Computed values

At the HISS level, N occupying the oxygen site in amorphous 3:1:2 In-Ga-Zn oxide (O site, d(O–In) = 2.08, 2.16, 2.20, 2.28 Å in the pristine structure) (remark: a learned potential made the glass; not checked against measurements, and a related check on crystals missed; one site in one model) shows a ΔE for filling V_O with ½N2 (q = 0 → -1, E_F = E_CBM, negative if favorable) of -0.24 eV and a ΔE for filling V_O with ½N2 (q = +2 → -1, E_F = E_CBM, negative if favorable) of -1.64 eV. According to B2GP-PLYP-D3(BJ)//ωB97X-D3(BJ), the gas-phase bond fission of In(O)H yielding InO + H (remark: not checked against measurements) has a BDE at 0 K of 2.51 eV.